Calculated properties

Crystal, Space group, Theory, Formation energy per atom [eV/atom]
ordered Cs0.5K0.5Au, C2/c, r2SCAN meta-GGA, -0.33